α-quartz SiO2(0001) with 9.7 geminal silanols per nm², band of the O-H stretch of hydrogen-bonded OH bonded to Si (the lower in wavenumber of 2 such; 7 modes per cell), 1.4 nm² cell by r²SCAN+rVV10 (remark: such values missed their lab check in r2SCAN+rVV10) => position of the band's lowest-lying mode in the harmonic approximation 3401 cm-1, harmonic wavenumber of the highest mode in the band 3441 cm-1
porous OSG low-k dielectric (SiCOH) with Si:CH3 = 3:2 (represented by Si27C18O45H54), reaction Si-CH3 + HF → Si-F + CH4 of one molecule with one Si-CH3 bond, at one 1.83 Å bond picked as typical, with the attacked Si bonded to 3 O and 1 C, and the leaving C to 3 H and 1 Si at angles of 110°, 110° and 112° to the bond by r²SCAN+rVV10 (remark: the glass is a bond-switching model) => zero-point contribution to the precursor-state energy (referenced to the gas-phase molecule and pristine glass) 0.08 eV, zero-point energy correction to the transition-state energy relative to the free gas and the empty glass -0.02 eV, reaction zero-point correction ΔZPE (vs. free gas and empty glass, by-product outgassed) 0.04 eV
reaction RhCp(CO)2* → RhCp(CO)* + CO* on Rh(111) precovered with 5.7 NH per nm², 1.57 nm² cell by harmonic transition-state theory on optB88-vdW//rev-vdW-DF2 (remark: the same calculation in rev-vdW-DF2 missed its lab check on clean surfaces' barriers; may be too fast, as any rise to the separated fragments isn't counted) => log10 of the forward rate constant in s⁻¹ at 200 °C 9.8, log10 of the forward rate constant in s⁻¹ at 300 °C 10.4, log10 of the forward rate constant in s⁻¹ at 400 °C 10.8, log10 of the reactive sticking coefficient at 300 °C, neglecting site blocking by the layer 0.0
the gas-phase reaction RuCl3 + SiH4 → RuHCl2 + SiH3Cl by ωB97M-V//PBE0-D3(BJ) (remark: not checked against measurements) => ΔH(298 K) of reaction -71.3 kJ/mol, Gibbs free energy of reaction at 298 K and 1 bar -75 kJ/mol, Gibbs free energy of reaction at 500 K and 1 bar -78 kJ/mol, Gibbs free energy of reaction at 700 K and 1 bar -81 kJ/mol
gas-phase reaction BMe2(NHtBu) → BMe2 + NHtBu by a collision-limit estimate on ωB97M(2)//PBE0-D3(BJ) (remark: not checked against measurements) => upper limit of log10 k∞ (k∞ in s⁻¹) at 200 °C -39.7, upper limit of log10 k∞ (k∞ in s⁻¹) at 300 °C -29.2, upper limit of log10 k∞ (k∞ in s⁻¹) at 400 °C -21.8
Pt (platinum) in No. 225, C interstitial at the (111) CTB by RPBE on r²SCAN geometries (remark: not checked against measurements) => segregation energy at the lowest-energy site in the fault (negative = bound) -0.149 eV
amorphous MoO3 with 4.1 OH per nm² (a model of molybdenum's native oxide), reaction O-H* + Ru(acac)3 → O-Ru(acac)2* + Hacac (Ru(acac)3 = tris(acetylacetonato)ruthenium), 1.46 nm² cell by r²SCAN+rVV10 (remark: this method missed its lab check on barriers; an electron probably moves on adsorption; from a constrained structure, not a true saddle; one patch of a glass that a learned potential made; the adsorbed molecule is an ion) => ETS − EIS, with the adsorbed state as initial state (IS) 1.04 eV
HfO2, antipolar o-phase (Pbca), Y on 6.25% of cation sites, 1.56% of O sites vacant for charge compensation and another 1.56% of O sites vacant without compensation, stress-free, one quasi-random Hf30Y2O62 cell by DFT (r2SCAN) (remark: not checked against measurements) => shortest cell edge in the pseudocubic setting 5.037 Å, intermediate pseudocubic lattice constant 5.076 Å, longest pseudocubic axis 5.245 Å
product complex for Si(CH3)3(OCH3) + Si(O)(OSiH3)3 → Si(CH3)3(OCH2) + Si(OH)(OSiH3)3 in the gas phase, doublet; second reactant: a molecular model of a non-bridging oxygen, which is an Si-O radical; surface modeled: silica by PBE0-D3(BJ)//ωB97X-D3(BJ) (remark: not checked against measurements) => H(298 K) − ΣH(free reactants, 298 K) -146.8 kJ/mol
Ruddlesden-Popper Sr3Ti2O7 with 1 Pb for Sr in 2 formula units, stress-free, space group P1 by r²SCAN+rVV10 (remark: not checked against measurements) => effective number of neighbours coordinating lead 7.1, greatest distance of any Pb atom from its ideal site 0.20 Å, mean distance between titanium and its coordinating neighbours 1.952 Å, smallest nearest-neighbor distance around Ti 1.880 Å, effective number of neighbours coordinating titanium 5.9, greatest distance of any Ti atom from its ideal site 0.06 Å
gas-phase reaction SnI4 + H2S → SnI3(SH) + HI by PBE0-D3(BJ) (remark: not checked against measurements) => ΔH(298 K) of reaction 46.7 kJ/mol, reaction entropy at a temperature of 298 K and a pressure of 1 bar 23 J/(mol K)
Si(100)-2×1:Cl, with a single Cl on every dimer atom, reaction MoO2Cl2 → MoO2Cl2(Cl)* (in which the surface's Si-Cl bond parts, with what it took from the surface in brackets), 1.18 nm² cell, gas at 10 Pa by transition-state theory on r²SCAN+rVV10 (remark: this method missed its lab check on sticking probabilities; the product can fall back, so it assumes a further step that takes 1 s) => log10 of the site-normalized net reaction rate in s⁻¹ at 150 °C, with competing channels neglected -8.9, log10 of the site-normalized net reaction rate in s⁻¹ at 250 °C, with competing channels neglected -9.9, log10 of the site-normalized net reaction rate in s⁻¹ at 350 °C, with competing channels neglected -10.5, log10 of the site-normalized net reaction rate in s⁻¹ at 450 °C, with competing channels neglected -11.0
the gas-phase ion-pair formation e⁻ + Ga(NHMe) → Ga⁺ + NHMe⁻ + e⁻ by B2GP-PLYP-D3(BJ)//ωB97X-D3(BJ) (remark: not checked against measurements) => thermochemical threshold Eth(0 K) 8.98 eV
reaction Mo((CH3)3CNH)((CH3)3CN)(NH3)* → Mo((CH3)3CNH2)((CH3)3CN)(NH2)* on Mo/N-terminated β-Mo2N(001) by r²SCAN+rVV10//rev-vdW-DF2 (remark: this method puts whole depositions too far uphill; the program warned about an electronic state) => ΔrE for separately adsorbed species -0.03 eV
surface reaction SiH2Cl* → SiHCl* + H* on the Ni-terminated δ-Ni2Si(100) surface (axes b < a < c) by rev-vdW-DF2 (remark: not checked against measurements) => ΔrE for separately adsorbed species 0.29 eV
bare W(110), reaction HfCp(NMe2)3 → C11H22HfN3* + H* (by C-H scission; HfCp(NMe2)3 = (cyclopentadienyl)tris(dimethylamido)hafnium) at a full inhibitor layer of thiophene (bound by thiophene → C4H4S*; 2.7 per nm²), 1.48 nm² cell by rev-vdW-DF2//r²SCAN+rVV10 (remark: not checked against measurements) => ETS relative to the separated reactants 0.28 eV, ETS − EIS, with the adsorbed state as initial state (IS) 1.14 eV, increase in TS energy caused by the inhibitor, relative to the uninhibited surface, each at its best site 2.95 eV
gas-phase addition of NH3 to rhodium mono(acetylacetonate) affording RhH(acac)(NH2), acac: acetylacetonate by CCSD(T)//ωB97X-D3(BJ) (remark: the same calculation in ωB97M-V missed its lab check on activation energies; a ground state's spin is unsure; its basis overbinds saddles with such heavy atoms, so the barrier is probably too low) => enthalpy barrier at 298 K with respect to the free reactants on the singlet potential energy surface -35.0 kJ/mol
a 4-layer stack of BN in Ab Bc Ab Bc stacking, sites lettered from the bottom, anions in capitals by r²SCAN+rVV10 => lattice parameter fixed to that of the isolated monolayer 2.498 Å, ΔV (top vacuum − bottom vacuum) 115.9 mV, vertical electric polarisation P_2D (upwards taken as positive) 1.026 pC/m
H12Si108 model of a-Si:H with 10% H, reaction Si-H + H2 → Si-H + H2 of one molecule with one Si-H bond, at one 1.5 Å bond picked for a low transition state, with the attacked Si bonded to 1 H and 3 Si, and the leaving H to 1 Si by r²SCAN+rVV10 (remark: barely checked against measurements; a learned potential made the glass; other bonds change too; some cells of the glass have a lower form; probably about 0.2 eV too low, to judge by coupled cluster on molecules; the highest of 2 saddles; a higher saddle may lie on the way) => barrier height ΔE‡ relative to the infinitely separated molecule and glass 1.98 eV
wurtzite AlN with Mg on 8.33% of the cation sites and Hf on 8.33% of the cation sites, (0001) film at -2% biaxial strain, one quasi-random Al40Mg4Hf4N48 cell by HSE06 on r²SCAN+rVV10 geometries (remark: this method missed its lab check) => calculated electronic band gap (counting any defect levels) 3.99 eV
Si dangling bond back-bonded to three C atoms near the SiO2/4H-SiC(11-20) interface, 0.8 Å into the 4H-SiC from interface 2, total charge 0, reaction: Si-H → bare Si + H in a nearby bond by hybrid DFT (HSE06) (remark: one path at one site in one model; the bonds that change differ from those named; an end point may not be fully relaxed; the path dips below its end; this method missed its lab check) => total-energy change from initial to final state 2.85 eV
3C-SiC in F-43m, Br on C's site, charge +3 by PBEsol (partly with r²SCAN force constants) + T-matrix (remark: not checked against measurements; the defect's scattering is probably a little low; a weak resonance can come from the cell's size; from a small supercell, whose images affect the defect strongly) => resonance frequency for phonon scattering 4.6 THz
gas-phase reaction HfCl4 + Si(OOH)(OSiH3)3 → Hf(OOSi(OSiH3)3)Cl3 + HCl, second reactant: a molecular model of a hydroperoxide; surface modeled: silica by ωB97M-V//ωB97X-D3(BJ) (remark: not checked against measurements; another of the model's groups binds in the highest saddle, which may lie too low) => enthalpy barrier at 298 K with respect to the free reactants on the singlet potential energy surface -29.2 kJ/mol
gas-phase reaction InH2(NH2) → InH2 + NH2 by a collision-limit estimate on PBE0-D3(BJ) (remark: not checked against measurements) => upper limit of log10 k∞ (k∞ in s⁻¹) at 200 °C -16.9, upper limit of log10 k∞ (k∞ in s⁻¹) at 300 °C -10.9, upper limit of log10 k∞ (k∞ in s⁻¹) at 400 °C -6.7